Simulation summary

- H2O2/Si(110):H, with each top-layer Si bonded to a single H, coverage 0.80 per nm², reacted: split into 2 × OH (on Si), 1 O-O bond opened: ωB97M-V//r2SCAN+rVV10 (remark: not checked against measurements; other products may be lower) reactive adsorption energy from the gas (negative if exothermic) -4.54 eV